DFT results

When (0001) cleavage through a layer of substitutional Ag on Ru sites in Ru (space group P6$_{3}$/mmc) (3.95 Ag per nm² or 1 per 4 primitive cells of the plane, neutral cell, cut between atomic planes 2.13 Å apart) is calculated with r2SCAN meta-GGA (remark: not checked against measurements), the change in rigid work of separation per Ag atom relative to the pure crystal is -1.54 eV, the peak tensile stress in unrelaxed cleavage is 33.5 GPa and the relative change in peak traction with respect to the pure crystal is -15.4 %.